Simulation summary

[rev-vdW-DF2] NCCN* dissociation to CCN* + N* at the (211) surface of iridium (remark: not checked against measurements): reaction energy with each species adsorbed separately = -0.94 eV
[DFT-HSE06] bixbyite Sc2O3, interstitial phosphorus, chemical potentials referenced to the elemental phases (remark: a lower state may be missing; an unsure finite-size correction; not checked against measurements): E_form at the VBM (q = +5) = -10.46 eV
[HSE06 + transition-state theory with r2SCAN prefactors] interstitial H in amorphous Ga-Zn oxide (Ga:Zn = 1:5) (remark: a learned potential made the glass; the activation energy is too high, to judge by measurements): σ(Ea) of the defect diffusivity across samples, q = +1, T = 100–400 °C = 0.18 eV
[DFT-r2SCAN] cubic Nb3Al (Pm-3n), interstitial nitrogen (remark: the lattice has imaginary phonons in one or more functionals; may depend on the cell's size): ΔV_rel, 216-site supercell = 9.0 Å3, minimum interatomic distance between the defect atom and Al = 1.88 Å, QTAIM charge of the N defect atom = -1.87 e
[r2SCAN with spin–orbit coupling + Boltzmann transport with a constant mean free path] perovskite-type ScRh3B, relaxed using the r2SCAN functional (remark: the same calculation in r2SCAN missed its lab check): apparent carrier conc. n_Hall at 295 K (from magnitude of avg. RH) = 5.18 ×10²² cm⁻³, Hall mobility at 295 K divided by the mean free path in nm = 0.967 cm² V⁻¹ s⁻¹
[r2SCAN on r2SCAN+rVV10 geometries] 2H-WS2 (P63/mmc) with Ta on 2% of the W sites (3.7×10²⁰ cm⁻³), bulk layered crystal, periodic array of neutral dopants, at the undoped r2SCAN+rVV10 lattice, no spin-orbit coupling (remark: not checked against measurements): doped-to-undoped band velocity ratio at the Fermi surface, corrected for supercell band folding = 0.98, spectral weight of the band crossing EF after unfolding = 87 %, Ta band character at EF = 3.8 %, band weight on replaced host atom (undoped, at FS) = 1.3 %
[ωB97M-V/SMD//B3LYP-D4] aqueous oxidation of the Si-Sb bond of SiH2(OH)-SbH2 (a cluster model of antimony-doped silicon) by peracetic acid, 3 additional explicit water molecules, 1 M etchant, stepwise oxidation (remark: this method missed its lab check; in ωB97M-V/SMD it lies below a neighboring minimum, so is no barrier from that side): free energy of the hydrogen-transfer transition state TS2 with respect to the isolated reactants at 25 °C = -227.4 kJ mol⁻¹
[DFT-r2SCAN] cubic Al3Sc (Pm-3m), Cr substituting for Sc at the (111) coherent twin boundary: chromium Bader net charge at the nearest site to the fault plane = 0.20 e, shortest interatomic distance from Cr at the site adjacent to the fault plane (closest site) = 2.813 Å, Bader charge of Cr far from the fault = 0.20 e, shortest interatomic distance to Cr at a site far from the fault = 2.828 Å, relaxation volume at a bulk-like site far from the fault plane = -6.6 Å3
[ωB97M-V/SMD//B3LYP-D4] Si–O bond cleavage in SiH2(OSiH3)–OSiH3 (HSQ cluster model) by H3PO4 in aqueous solution, 3 additional explicit water molecules, 1 M etchant, associative mechanism (remark: this method missed its lab check): gas-phase electronic contribution to ΔG‡ at 25 °C = 24.3 kJ mol⁻¹, solvation contribution to the Gibbs free energy of activation (implicit solvent, 25 °C) = -23.7 kJ mol⁻¹, zero-point energy contribution to the Gibbs free energy of activation at 25 °C = 5.5 kJ mol⁻¹, thermal contribution to the activation enthalpy (excluding zero-point energy) at 25 °C = -4.8 kJ mol⁻¹, entropic component of the activation free energy (−TΔS, 25 °C) = 67.8 kJ mol⁻¹
[ωB97M-V//ωB97X-D3(BJ)] gas-phase dissociation AlMe2(OAc)⁻ → AlMe(OAc)⁻ + CH3 (remark: not checked against measurements; the ion is at best metastable): D(0 K) = 2.53 eV
[DD-r2SCAN] GaN, niobium replacing gallium, net magnetization 0 μB (q = +2), 1 μB (q = +1) (remark: such values missed their lab check): emission bandwidth at 0 K for hole capture by a center of charge +1 = 0.47 eV
[r2SCAN+rVV10] α-cristobalite SiO2(101) with 4.9 single silanols per nm², band of the scissor of CH2 bonded to two C (mixed with the antisymmetric deformation of CH3 bonded to C; one mode per cell) at the reacting site after the step O-H* + Si(nPr)Cl3 → O-Si(nPr)Cl2* + HCl, 1.6 nm² cell (remark: the product may have lower forms): relative weight of the specified vibration in the band = 68 %
[DFT-r2SCAN] a-InGaZnO4 (low density, 5.53 g/cc), In atom (with a share of the trapped electrons; neighbours O at 2.14, 2.18 and 2.22 Å; nearest metal In at 3.05 Å; 4.12 Å from the defect) at interstitial H (charge -1; as a hydroxyl; nearest metals Ga at 2.4 Å, Ga at 2.5 Å, Zn at 2.5 Å, Zn at 2.7 Å and In at 2.9 Å) (remark: a learned potential made the glass; metals trap two of the electrons, and in HSE06 such forms are almost never as stable as charge +1; includes a lasting rearrangement of the glass): s-electron gain inside the atomic sphere vs. the same atom with no defect = 0.21
[B2GP-PLYP-D3(BJ)//ωB97X-D3(BJ)] ion-pair production in the gas phase (e + Si2H5(NiPr2) → SiH2(NiPr2)⁺ + SiH3⁻ + e), parent molecule: (diisopropylamino)disilane (remark: not checked against measurements): thermodynamic threshold energy at 0 K = 7.74 eV
[BEEF-vdW on rev-vdW-DF2 geometries] bare anatase TiO2(101), ordered monolayer of the amine C18H39N (R-NH2 → RNH2*, R = octadecyl), 2.58 molecules per nm², 1 per cell (remark: this kind of calculation missed its lab check; such changes were mostly too negative): ΔΦ (vacuum level shift, no band bending) = -1.80 eV
[r2SCAN+rVV10] tetragonal polymorph of ZrO2 (P42/nmc) with germanium replacing 3.12% of the host cations, fully relaxed, single Zr31GeO64 SQS: average Bader charge of Ge = 2.49 e, average Bader charge of Zr = 2.70 e, average Bader charge of O = -1.35 e